[r2SCAN on r2SCAN+rVV10 geometries] bare GaAs(110), O atom (bonded to H and C; donating an H bond to O) of intact adsorbed acetylacetone (enol), coverage 0.74 per nm² (remark: less sure, as electrons probably drifted into a level that the hole pulls down): final-state Bader charge of O, including the core-hole charge = -0.75 e, number of electrons gained by the adsorbate on core-hole formation from Bader analysis, which overestimates the charge transfer = 0.27
[r²SCAN] 2H-MoS2 [P63/mmc], P on S's site, 2H polytype, at the measured lattice, charge -1, atom: S with 3 Mo at 2.39 Å, 3.2 Å from the defect: ground-state partial charge on sulfur from Bader analysis = -0.65 e, change in S Bader charge relative to the perfect crystal = -0.03 e
[r²SCAN] wurtzite AlN with 16.7% Lu on the cation sublattice, (0001) layer biaxially strained by +3%, one quasi-random Al40Lu8N48 structure, one polar domain (remark: not checked against measurements): piezoelectric coefficient e33 = 2.50 C/m², piezoelectric coefficient e31 = -0.54 C/m², piezoelectric coefficient e15 = -0.10 C/m², e31,f piezoelectric coefficient of a substrate-clamped film = -1.76 C/m²
[ωB97M-V//ωB97X-D3(BJ)] the gas-phase dissociative electron attachment e⁻ + H2SO4 → HOSO3⁻ + H, parent molecule: sulfuric acid (remark: not checked against measurements): thermochemical threshold at 0 K = -0.08 eV